PBEsol predicts that Sb incorporated on the Te sublattice (Sb_Te) in AlNaSTe (Pmm2) (substituted fraction x = 1/8) has a substitution energy of 0.92 eV.
rVV10 gives a two-dimensional crystal of CdAgSb3 (I4mm) (1L) a formation energy of 0.28 eV/atom.
PBE gives the neutral N interstitial (N_i) in NiS (P-3m1) (periodic cell with 36 atoms) a density of states within about 0.4 eV of the Fermi level of 0.750 states/eV per atom.
r²SCAN gives Nb substituting for Hf in HfO2 (P42/nmc) (1 in 8) a lattice constant a of 3.562 Å, a lattice constant c of 5.151 Å, a mean distance from the doped site to its 4 nearest neighbours of 2.007 Å and a change in volume per atom of -0.371 %.
rSCAN predicts that N incorporated on the O sublattice (N_O) in Li2O (R-3m) (12.5% N-doped, under +2% (111) epitaxial strain) has a net spin moment of the cell of 1 μB and a largest spin moment on one atom of 0.641 μB.
r²SCAN+D3(BJ) predicts that a two-dimensional crystal of ZrHfS3Te (Cm) (5-layer) has a cleavage energy of 0.33 J/m2.
WC gives YSi2(11-20) (P6/mmm) (6.1 Å thick film) a work function of 3.89 eV. As measured, YSi2 (phase not stated) has a work function of 3.2 eV (thermionic emission).
PBEsol gives cubic AlP(110) (7.7 Å thick film) a mean distance to the nearest neighbour of 2.333 Å, a distance between the film's outermost nuclei of 6.200 Å and a shortest distance between two atoms of 2.325 Å.